DFT (PBEsol) gives a sheet of Sn3Se4S2 (+2% uniaxial strain in its plane, at right angles to a shortest lattice vector, other dimensions held) an electron effective mass of 0.34 m_e. WC predicts that KYHf2O6 (#123) has an electron effective mass of 0.49 m_e. DFT (PBE) predicts that ZrSiC2 (#8) (remark: doubtful) has an electron effective mass of 1.77 m_e. DFT (PBE) predicts that ScInN2 (#12) (uniaxial [001] strain of +0.8%) (remark: doubtful: the differences between the cells may be largely numerical noise or rounding) has an electron effective mass of 0.16 m_e.